Simulation summary

We ran HSE06-D3(BJ)//r2SCAN+rVV10 with a ωB97M-V cluster correction on the etch step (*O)2(*SiH)SiH + H2O2(g) → (*O)2SiH(OH) + *SiH(OH) (H2O2 breaking the Si-Si dimer bond; O inserted in two of its back bonds) on Si(100)-(2×1) passivated with one H per dimer atom (two per dimer) (A = 1.18 nm² per surface cell) (remark: not checked against measurements) and found that its energy of adsorption before the reaction step (negative if bound) is -0.32 eV and its reaction energy ΔE$_{r}$ from the isolated reactants to the product is -6.12 eV. When the etch step (*O)2Si(OH)2 + HCOOH(g) → (*O)Si(OCHO)(OH)2 + *OH (HCOOH breaking the Si-O back bond) on hydroxylated (0001) surface of α-quartz SiO$_{2}$ with 9.7 geminal Si-OH groups per nm² (1.44 nm² slab model) is calculated with HSE06-D3(BJ)//r2SCAN+rVV10 with a CCSD(T) cluster correction (remark: not checked against measurements), the energy change on adsorption of the intact reactant (negative if bound) is -0.58 eV and the energy of the product state with respect to the non-interacting reactants is 1.21 eV.